Calculated properties

## gas-phase dissociation NbCl4(OiPr) → NbCl4 + OiPr
PBE0-D3(BJ)//ωB97X-D3(BJ) results
remark: not checked against measurements
0 K bond dissociation energy: 3.28 eV